Calculations on ruthenium on the germanium site (Ru_Ge) in cristobalite-like germanium(IV) selenide in I-42d, tetragonal with DFT-HSE06 (remark: a further charge may be stable) yield a highest stable charge state of 1 e and a lowest thermodynamically stable charge state of -3 e.
Calculations on niobium on the calcium site (Nb_Ca) in cubic calcium difluoride with r2SCAN with HSE06 band edges yield a highest stable charge state of 3 e and a lowest thermodynamically stable charge state of -1 e.